Computed values

Task: estimate the TPSSh result for tetragonal Mg2Cd2ZnSe5 (space group I-4m2, tetragonal).
Answer: theoretical min. direct gap 2.159 eV